According to DFT-HSE06, a silver(311) slab (15.9 Å thick layer) (remark: doubtful: it includes the strain energy of another functional's geometry) has an E_surf of 0.88 J/m². Measurements on Ag (Fm-3m) find a mean surface energy of 1.12 J/m² (at the melting point).